HfO4V in No. 7
functional: SCAN
remark: doubtful: it includes the strain energy of another functional's geometry
ΔE_f: -3.28 eV per atom

B3Ga2InN3P3 in No. 157
functional: r2SCAN
ΔE_f: -0.42 eV per atom

MoSe3TeW in No. 12, 2D sheet, 1L
functional: rev-vdW-DF2
ΔE_f: -0.42 eV per atom

LiSr3AsO6 in R-3c
functional: PBEsol
ΔE_f: -2.47 eV per atom

In2AlGa2As4Sb in Cm
functional: PBEsol
ΔE_f: -0.23 eV per atom

C3Ge2Si5 in No. 160
functional: SevenNet-0 (machine-learned potential)
ΔE_f: 0.15 eV per atom

AlO3V in No. 148
functional: vdW-DF2
remark: doubtful: it includes the strain energy of another functional's geometry
ΔE_f: -2.90 eV per atom

GeO4Sn in No. 14
functional: r2SCAN
remark: doubtful: it includes the strain energy of another functional's geometry
ΔE_f: -1.75 eV per atom

GaInSe2 in No. 160, 2D sheet, 1L
functional: TPSS
remark: doubtful: it includes the strain energy of another functional's geometry
ΔE_f: -0.54 eV per atom

CaGeMg in No. 216
functional: r2SCAN
ΔE_f: -0.58 eV per atom

Cu3Zn2Zr in No. 164
functional: LDA
remark: doubtful: it includes the strain energy of another functional's geometry
ΔE_f: -0.14 eV per atom

Ag2CuSn in No. 11
functional: PET-MAD-S 1.6 (machine-learned potential)
ΔE_f: 0.07 eV per atom

HfN2Zr in No. 123
functional: LDA
remark: doubtful: it includes the strain energy of another functional's geometry
ΔE_f: -2.19 eV per atom

ZrSnSe3S, sheet
functional: LDA
ΔE_f: -0.78 eV per atom

AsIn3Sb2 in No. 44
functional: PBE+D3
ΔE_f: -0.16 eV per atom

S3SeSn2 in No. 8
functional: PET-OMAD-S+D3(BJ) (machine-learned potential)
ΔE_f: -0.53 eV per atom

CN4Nb5 in No. 87
functional: PBE
ΔE_f: -0.94 eV per atom

HfSe4Ti in No. 164
functional: rev-vdW-DF2
ΔE_f: -1.23 eV per atom

rock-salt AsIn
functional: PBE
ΔE_f: -0.05 eV per atom
expt.: AsIn (F-43m): formation enthalpy = -58.6 kJ/mol (298 K)

Al3InN4 in No. 186
functional: RPBE
remark: doubtful: it includes the strain energy of another functional's geometry
ΔE_f: -0.96 eV per atom

V2MoO8, sheet
functional: PW91
remark: doubtful: it includes the strain energy of another functional's geometry
ΔE_f: -2.15 eV per atom

NiSi2Ti in No. 31
functional: PBEsol
remark: doubtful: it includes the strain energy of another functional's geometry
ΔE_f: -0.62 eV per atom

O5S3W4 in No. 8, 2D sheet, 1L
functional: PBE+D3(BJ)
ΔE_f: -1.43 eV per atom

SnSb2Te4 in R-3m, sheet, 1 layer
functional: r2SCAN+rVV10
remark: doubtful: it includes the strain energy of another functional's geometry
ΔE_f: -0.13 eV per atom

MoNbS4 in No. 8, 2D sheet, 1L
functional: r2SCAN+rVV10
remark: doubtful: it includes the strain energy of another functional's geometry
ΔE_f: -1.08 eV per atom

As2Ga3In3P4 in No. 8
functional: PBE+D3(BJ)
remark: doubtful: it includes the strain energy of another functional's geometry
ΔE_f: -0.26 eV per atom

MoTe4Ti in No. 12
functional: rev-vdW-DF2
ΔE_f: -0.38 eV per atom

HfNb2O12Sr4Ti in No. 139
functional: WC
ΔE_f: -3.29 eV per atom

AgPTe3 in No. 12
functional: PBE+D3(BJ)
remark: doubtful: it includes the strain energy of another functional's geometry
ΔE_f: 0.16 eV per atom

InN4Sc3 in No. 12
functional: PET-OMat-S (machine-learned potential)
ΔE_f: -1.39 eV per atom

C49 Si2Zr
functional: r2SCAN
remark: doubtful: it includes the strain energy of another functional's geometry
ΔE_f: -0.66 eV per atom
expt.: formation enthalpy = -162 kJ/mol

S5Se3Zr4 in No. 1
functional: r2SCAN
ΔE_f: -1.64 eV per atom